Computed values

Compound  Space group  Case  Method  Remark  Result  experiment
bare amorphous InGaZnO4  -  surface Ga atom (bonded to 4 O, and to S of the adsorbate; 1.7 Å below the adsorbate-free surface's top heavy atom) beside intact adsorbed EtSH, coverage 0.86 per nm²  HSE06 ΔSCF on r2SCAN+rVV10 geometries  its lab check passed, but had no case like this; one small patch, and a learned potential made the glass; its calibration, in a metal, may not carry over; at best metastable, as a reacted form is lower  BE(Ga 2p3/2) relative to E_vac of the surface prior to adsorption (single-line experimental calibration) 1122.94 eV  -
alpha-quartz SiO2  P3221  interstitial Si, net spin 0 μB at charge +2 and 1 μB at charge +1, in a metastable form at charge +1  DFT (r2SCAN)  this method missed its lab check  (+/2+) defect level above the top of the valence band 3.88 eV; (+/2+) defect level below the bottom of the conduction band 2.72 eV  -
single Mn adatom on free-standing pristine graphene under 4% biaxial tensile strain  -  where it lands  r2SCAN+rVV10  the spin state depends on the k-mesh  site-projected moment of Mn (Hirshfeld scheme) 5.52 μB; total magnetic moment 5.01 μB  -
unmodified molybdenum (110)  -  ordered monolayer of the alkyne C14H26 (R-C≡CH → RCC* + ½ H2, R = dodecyl), 4.09 molecules per nm², 2 per cell  optB88-vdW on rev-vdW-DF2 geometries  this kind of calculation missed its lab check; such changes were mostly too negative; noisy by about 0.05 eV  coating-induced work function change -0.81 eV  -
amorphous-phase HfSiO4  -  reaction Hf-O + NH3 → Hf-NH2 + H-O of one molecule with one Hf-O bond, at the bond with the lowest transition state found  rev-vdW-DF2 on r2SCAN+rVV10 geometries  barely checked against measurements; a learned potential made the glass; probably about 0.2 eV too low, to judge by coupled cluster on molecules; the search is unsure in glasses with a metal; the attacked bond doesn't fully break; includes the molecule's move from another atom, where it may react more easily  activation barrier ΔE‡ referenced to the molecule's most stable precursor state at the bond 0.46 eV  -
Sc atom adsorbed on the mixed Sc–Si termination of CrB-type ScSi(010)  -  ideal cut, lowest-energy termination  DFT (r2SCAN)  not checked against measurements; uses lower magnetic states in which it wasn't relaxed  attempt frequency ν0 (Vineyard) along [001] 4.0 THz; absolute value of the imaginary vibrational frequency at the transition state, along [001] 0.4 THz  -
SiMe4 adsorbed on chlorinated monoclinic HfO2(-111), with 2.3 terminal Cl and 6.9 bridging Cl per nm²  -  coverage 0.76 per nm², intact  HSE06-D3//r2SCAN+rVV10  not checked against measurements  energy of adsorption, negative when adsorption is favorable -0.48 eV  -
fully oxygen-covered TiN(111), with the O adatoms extending the N sublattice and a third of them carrying H  -  Hf atom (bonded to 4 F, and to O of the surface) of intact adsorbed HfF4, coverage 1.08 per nm²  r2SCAN ΔSCF on r2SCAN+rVV10 geometries  its lab check passed, but had no case like this; an idealized termination; its calibration, in a metal, may not carry over; less sure for a transition metal in a compound  Hf 4f7/2 XPS peak position on a Fermi-referenced binding-energy scale calibrated with one measured line 17.58 eV  -
the aqueous cleavage of the Si-O bond of Si(OH)3-OSi(OH)3 (a cluster model of SiO2) by HO2⁻ (keeping its O-O bond)  -  3 further explicit waters, etchant at 1 mol/L, associative path  r2SCAN-D4/SMD//B3LYP-D4  this method missed its lab check  maximum Gibbs energy rise from the reactants or any minimum to a later transition state at 25 °C 59.2 kJ mol⁻¹; log10 k (Eyring, per bond, k in s⁻¹, 25 °C, 1 M etchant) 2.4  -
β-phase Si3N4 (0001) surface with areal densities of 6.0 NH2/nm² and 6.0 NH/nm²  -  band of the bend of NH bonded to two Si (2 modes per cell) at the reacting site before the step Mo(CO)6 → Mo(CO)5* + CO, 1.5 nm² cell  r2SCAN+rVV10  not checked against measurements  infrared intensity per cell for polarization perpendicular to the surface 20 km/mol  -
Cu(111) (clean surface)  -  C atom (bonded to 3 H and O) of intact adsorbed SiMe3(OMe), coverage 1.14 per nm²  PBEsol ΔSCF on r2SCAN+rVV10 geometries  its lab check passed, but had no case like this  C 1s XPS peak position on a Fermi-referenced binding-energy scale calibrated with one measured line 286.00 eV  -
Si(100)-(2×1), with one Cl on each dimer atom  -  etch step (*Si)2SiCl2 + Cl(g) → (*Si)SiCl3 + *Si• (Cl• breaking the Si-Si back bond; once the site has reacted with 1 Cl2), 1.18 nm² cell  HSE06-D3(BJ)//r2SCAN+rVV10 with a ωB97M-V cluster correction  not checked against measurements; includes the strain of a crowded layer; the path was followed in a higher electronic state; without the halogen atom's spin-orbit coupling  ΔE_rxn (separated reactants → product) -2.58 eV  -
bare Ru(0001) slab  -  reaction [C5H14NSi]* + AlCl3 → Cl* + [C5H14NSi]AlCl2* at a full inhibitor layer of (dimethylamino)trimethylsilane (bound by SiMe3(NMe2) → SiC5H14N* + ½ H2; 1.9 per nm²), 1.57 nm² cell  r2SCAN+rVV10  not checked against measurements; from a constrained structure, not a true saddle  ETS relative to the separated reactants 0.37 eV; reaction barrier from the adsorbed state 1.83 eV  -
the aqueous cleavage of the In-N bond of In(OH)2(H2O)-NH2 (a cluster model of InN) by H3PO4  -  3 further explicit waters, etchant at 1 mol/L, a path on which the metal first binds the new group  PBE0-D3(BJ)/SMD//B3LYP-D4  this method missed its lab check; the metal has fewer neighbors than in many solids, so may react far more easily than its film; the metal may hold too few waters; ωB97M-V's barriers on metals are below measured ones  maximum Gibbs energy rise from the reactants or any minimum to a later transition state at 25 °C 59.7 kJ mol⁻¹; log10 k (Eyring, per bond, k in s⁻¹, 25 °C, 1 M etchant) 2.3  -
D022-TiGa3  I4/mmm  -  DFT-PBEsol  -  lattice constant a 3.747 Å; unit cell dimension c 8.676 Å  a = 3.789, c = 8.734 Å (D022)
prereaction complex for the ligand exchange SnCl2(g) + AlH3(g) → SnHCl(g) + AlH2Cl(g)  -  singlet  PBE0-D3(BJ)//ωB97X-D3(BJ)  not checked against measurements  ΔH_298 with respect to the isolated reactants -30.0 kJ mol⁻¹  -
interstitial O2 in amorphous In-Zn-O (In:Zn = 1:5)  -  at a site beside a void where it rests at charge 0 as a triplet O2 molecule, with O bonded to Zn at 2.27 Å, and O bonded to Zn at 2.34 Å, Zn at 2.50 Å, Fermi level at the conduction band minimum, against O2 gas  DFT (r2SCAN)  a learned potential made the glass; not checked against measurements, and a related check on crystals missed; without dispersion; one site in one model  ΔEf (charge 0) 0.93 eV; ΔEf (charge -1) 0.10 eV  -
gaseous CH2CH2CHO  -  -  ωB97M-V//ωB97X-D3(BJ)  not checked against measurements  AEA 0.62 eV  -
perovskite SrTiO3 supercell of 4 formula units with 1 Sr replaced by La and another 1 by Li  -  lowest arrangement found, stress-free, space group Cm, pseudocubic axes a ≤ b ≤ c  PBEsol on r2SCAN+rVV10 geometries  not checked against measurements  a-axis Born effective charge averaged over the O atoms -3.06 e; average Born effective charge of O along the b axis -2.94 e; avg. O Born effective charge (BEC, cc component) -2.91 e  -
SiHI3* on Si-terminated t-MoSi2(112)  -  -  RPBE//rev-vdW-DF2  the same calculation in rev-vdW-DF2 missed its lab check; a pose with a barely broken bond is lower; some starts fell apart, so it may be short-lived  Ead (negative = bound) 0.30 eV; energy of formation from HI(g), SiH4(g) and H2(g) -1.50 eV  -
borophosphosilicate glass with three B and two P to 14 Si (modelled as Si28B6P4O75)  -  reaction P=O + H2O → P(OH)-OH of one molecule with one P=O bond, at one 1.45 Å bond picked for a low transition state, with the attacked P bonded to 4 O, and the double bond's O to 1 P  transition-state theory on r2SCAN+rVV10  not checked against measurements; the glass is a bond-switching model; other bonds change too; may be several orders of magnitude too high; the highest of 2 saddles; includes the molecule's move from another atom, where it may react more easily; rough, as the saddle's unstable mode wasn't resolved; a higher saddle may lie on the way; no tunnelling or back reaction  intrinsic rate constant at 25 °C with the molecule in place at the bond (log10 of the value in s⁻¹) 1.5  -
Si2N2O on Si(001)  -  Si dangling bond (backed by three Si, a centre of the Pb family) near the interface, 0.8 Å into the Si from interface 1, total charge 0, reaction: Si-H → H in one of that atom's back bonds  RPBE  one path at one site in one model; the products have a lower arrangement; the same calculation in HSE06 missed its lab check  energy of the transition state relative to the final state 0.03 eV; energy of reaction (final minus initial state) 1.58 eV  -
hexagonal GaN  -  Si on the Ga site next to a N vacancy (SiGa–VN), net spin 1 μB at charge +3 and 0 μB at charge +2, in a metastable form at charge +2  DFT (r2SCAN)  one charge is never the lowest (negative U); the pair isn't bound at some charges; one charge would lose its carrier to a band; from an extrapolated curve; such barriers missed their lab check, and real ones can be far lower  Marcus activation energy for electron capture by the defect in charge state +3 0.80 eV; nonradiative hole capture barrier in the Marcus approximation, charge state +2 before capture 0.28 eV  -
nonpolar orthorhombic Pbcn polymorph of ZrO2 in which Sc occupies 12.5% of the metal positions and F occupies 6.25% of the anion positions  -  stress-free, one quasi-random Zr28Sc4O60F4 cell  r2SCAN+rVV10  -  V per cation 36.65 Å^3  -